Computed values

Compound & Symmetry & Method & Debye temperature from elastic constants [K] \\
\hline
SrAlGeH & No. 156 & PBEsol & 393.3 \\